DFT results

NaReCl$_{6}$ [#148] by r²SCAN (remark: doubtful: two programs disagree under PBEsol) => volume 27 Å³/atom
Ti$_{2}$Pt$_{2}$Ni$_{2}$InAl [#115] by HSE06 => volume 15 Å³/atom